DFT results

Calculations on Na2UF6 in Immm with DFT (PBEsol) yield a net spin moment of 0.22 μB per atom.
Calculations on Mo₂IrO₆ in P3̄m1 (at a pressure of 2.5 GPa) with SCAN (remark: not the ground state) yield a net spin moment of 0.44 μB per atom.
With HSE12s, we obtain for Fe₂Rh₈Zn₂SnPb₃ in I4/mmm (remark: doubtful: the run may have ended in a false, metastable or unconverged electronic or spin state) a net spin moment of 0.56 μB per atom.
Calculations on Fe₃CoPdMn in P3m1 (at a pressure of 10 GPa) with DFT (PBEsol) yield a net spin moment of 1.77 μB per atom.
Calculations on rutile VO₂ in P4₂/mnm (+2.4% [110] uniaxial strain) with hybrid DFT (HSE06) yield a net spin moment of 0.33 μB per atom.
Calculations on Mn3Pb in P63/mmc (at 2 GPa) with EV93 yield a net spin moment of 2.71 μB per atom.
Calculations on Cr4Cu2CN in Pmm2 (+1.5% uniaxial strain along [001]) with DFT (PBEsol) (remark: doubtful) yield a net spin moment of 0.02 μB per atom.
Calculations on MnPd₂In in Fm3̄m (+3% equibiaxial strain in (001), other strain components zero) with hybrid DFT (HSE06) yield a net spin moment of 1.18 μB per atom.
With hybrid DFT (HSE06), we obtain for VTi3Te8 in R-3m a net spin moment of 0.12 μB per atom.
With hybrid DFT (HSE06), we obtain for Y₃Mn₂In₃ in P6̄2m a net spin moment of 1.11 μB per atom.
With DFT (PBEsol), we obtain for Cs₂PuO₂F₄ in C2/m a net spin moment of 0.22 μB per atom.
Calculations on PdCrSe₄ in P2/m (opposite spins on successive (010) layers) with mBEEF yield a net spin moment of 0.00 μB per atom.